Simulation summary

Calculations on Sc on Mg's site in MgAl2TiO6 (R3) (in the growth that favours it most) with r2SCAN with HSE06 band edges (remark: further charges may be stable) yield an energy of formation for net charge 0 with the electron chemical potential at the VBM of 0.41 eV.

With r²SCAN, we obtain for tetragonal ordered Ba1.5Ca0.5Zn (P4/mmm, #123) a density of states at the Fermi level of 0.81 per eV per atom and a band value of the electronic specific heat coefficient of 5.76 mJ/(mol K²).

With r2SCAN with HSE06 band edges, we obtain for a Nb substitutional on Zr (Nb_Zr) in hexagonal Zr2N2Se (P6_3/mmc, #194) (optimal growth conditions for forming the defect) (remark: further charges may be stable) an energy of formation for net charge +1 with the electron chemical potential at the VBM of -0.70 eV and an energy of formation for net charge 0 with the electron chemical potential at the VBM of 0.44 eV.

With r²SCAN, we obtain for monoclinic intermetallic Ba4Pd2Zn3 (C2/m, #12) a worst-axis ρ0λ of 59.1 ×10⁻¹⁶ Ω m².